Computed values

Crystal & Case & Functional & Remark & Reaction energy for uptake of the ligand [eV] \\
\hline
(10$\bar{1}$4) FeCl$_{2}$ surface & reaction Fe* + en(g) → Fe(en)* (en = ethylenediamine) at a top Fe atom (originally bonded to 5 Cl), 1.50 nm² cell & rev-vdW-DF2//r2SCAN+rVV10 & not checked against measurements; its electronic state is in doubt & -1.66 \\
GaF$_{3}$(01$\bar{1}$2) surface at a six-coordinate site & reaction Ga(hfac)2* + F* + Hhfac(g) → Ga(hfac)3* + HF(g) at a top Ga atom (originally bonded to 6 F), 2.01 nm² cell & HSE06-D3(BJ)//r2SCAN+rVV10 & not checked against measurements; a state may be metastable & 1.08 \\
(100) HfF$_{4}$ surface & reaction Hf(CH3CN)* + CH3CN(g) → Hf(CH3CN)2* at a top Hf atom (originally bonded to 6 F), 1.52 nm² cell & HSE06-D3(BJ)//r2SCAN+rVV10 & not checked against measurements; a state may be metastable & -0.93 \\
(111) SrF$_{2}$ surface & reaction Sr* + TMEDA(g) → Sr(TMEDA)* (TMEDA = tetramethylethylenediamine) at a top Sr atom (originally bonded to 7 F), 1.29 nm² cell & ωB97M-V//r2SCAN+rVV10 & not checked against measurements & -1.00 \\
(001) SnF$_{4}$ surface & reaction Sn(C2H5)3* + F* + C2H6(g) → Sn(C2H5)4* + HF(g) at a top Sn atom (originally bonded to 6 F), 1.65 nm² cell & HSE06-D3(BJ)//r2SCAN+rVV10 & not checked against measurements; a ligand is more a radical than an anion; a state is an ion pair, not a neutral adsorbed molecule; a state may be metastable; its electronic state is in doubt & 3.23 \\
NiF2(110) & reaction Ni(C2H5)* + F* + Zn(C2H5)2(g) → Ni(C2H5)2* + ZnF(C2H5)(g) at a top Ni atom (originally bonded to 5 F), 1.20 nm² cell & HSE06-D3(BJ)//r2SCAN+rVV10 & not checked against measurements; electrons also move or pair & 1.62 \\
six-coordinate site of α-AlF$_{3}$(01$\bar{1}$2) & reaction Al(NMe3)* + NMe3(g) → Al(NMe3)2* at a top Al atom (originally bonded to 6 F), 1.92 nm² cell & RPBE//r2SCAN+rVV10 & not checked against measurements; a state may be metastable & 0.46 \\
β-ZrF$_{4}$(100) with one added ZrF$_{4}$ unit & reaction Zr* + en(g) → Zr(en)* (en = ethylenediamine) at the added Zr atom (originally bonded to 6 F), 1.54 nm² cell & HSE06-D3(BJ)//r2SCAN+rVV10 & not checked against measurements & -3.09 \\
(111) CaF$_{2}$ surface & reaction Ca(OCH3)* + F* + Si(CH3)3(OCH3)(g) → Ca(OCH3)2* + SiF(CH3)3(g) at a top Ca atom (originally bonded to 7 F), 1.52 nm² cell & rev-vdW-DF2//r2SCAN+rVV10 & not checked against measurements & 0.24 \\
NiCl$_{2}$(10$\bar{1}$4) surface with one added formula unit of NiCl$_{2}$ & reaction Ni* + Cl* + CH3OH(g) → Ni(OCH3)* + HCl(g) at the added Ni atom (originally bonded to 4 Cl), 1.44 nm² cell & RPBE//r2SCAN+rVV10 & not checked against measurements; its electronic state is in doubt & 0.53 \\
(01$\bar{1}$2) InF$_{3}$ surface & reaction In(NMe3)* + NMe3(g) → In(NMe3)2* at a top In atom (originally bonded to 6 F), 1.17 nm² cell & HSE06-D3(BJ)//r2SCAN+rVV10 & not checked against measurements; a state may be metastable & 0.45 \\
bare anatase TiO2(101) & reaction Ti(tfac)3* + Htfac(g) → Ti(tfac)4* + H* (on O) (tfac = trifluoroacetylacetonate) at a top Ti atom (originally bonded to 5 O), 1.55 nm² cell & HSE06-D3(BJ)//r2SCAN+rVV10 & not checked against measurements; a state may be metastable; crowded by its periodic images & -1.05 \\